First-principles data

PBEsol on HSE06 geometries gives a pair made of a Si-for-Ga substitution and a Zn-for-Ga substitution in monoclinic Ga2O3 (charge +1, spin 1/2, on the Ga site with 4 O at a mean 1.84 Å and the Ga site with 4 O at a mean 1.84 Å, about C1 symmetry, nucleus: Ga with 6 O at 1.93 to 2.07 Å, 2.03 Å from the atom with the most spin) a C_Q(⁶⁹Ga) of 11.1 MHz and a N↑ − N↓ in the atom's Voronoi cell of -0.004 electrons.

DD-PBE0 on HSE06 geometries gives a pair made of a Li-for-Ga substitution and a Mg-for-Ga substitution in hexagonal GaN (charge -1, spin 1, about Cs symmetry, nucleus: Ga with 4 N at 1.90 to 1.96 Å, 3.93 Å from the atom with the most spin, mean of 2 alike) a C_Q(⁶⁹Ga) of 18.5 MHz and a N↑ − N↓ in the atom's Voronoi cell of -0.005 electrons.